At the HSE06 on r2SCAN geometries level, an O atom (neighbours Ga at 1.87 Å (which has 4 O), Zn at 2.02 Å (4 O), In at 2.24 Å (6 O), In at 2.50 Å (5 O); 3.08 Å from the defect) at interstitial H (charge -1; as H on metal; nearest metals Zn at 1.8 Å, In at 1.9 Å, Ga at 2.6 Å, Zn at 2.7 Å and Ga at 3.4 Å) in low-density a-InGaZnO4 (ρ = 5.53 g/cm³) (remark: such values missed their lab check; a learned potential made the glass; usually not the lowest form at this charge) shows a ¹⁷O quadrupolar coupling constant C_Q of 3.43 MHz and a ηQ of 0.25.